{"formula": "EuV2O2F8", "sg": "No. 2", "xc": "r2SCAN+rVV10", "O 2p PDOS per atom integrated over occupied states": 4.4, "normalized first moment of the occupied O 2p projected density of states about EF [eV]": -4.34, "F 2p PDOS per atom integrated over occupied states": 5.5, "normalized first moment of the occupied F 2p projected density of states about EF [eV]": -5.58}
{"formula": "PuAlSiH", "sg": "No. 187", "xc": "r2SCAN meta-GGA", "Si 3p PDOS per atom integrated over occupied states": 2.9, "normalized first moment of the occupied Si 3p projected density of states about EF [eV]": -3.22, "H 1s PDOS per atom integrated over occupied states": 1.0, "normalized first moment of the occupied H 1s projected density of states about EF [eV]": -5.91}